{"compound": "(22-45)[1-100] symmetrical tilt boundary in hexagonal close-packed zirconium", "method": "r2SCAN", "remark": "may depend on the cell's size", "shortest Zr-Zr distance [Å]": 2.79}